Computed values

- Ca2LaNbO6 [C2/m, #12]: HSE06 calculated smallest direct gap 4.776 eV, hole mass (harmonic mean over directions) 2.232 m_e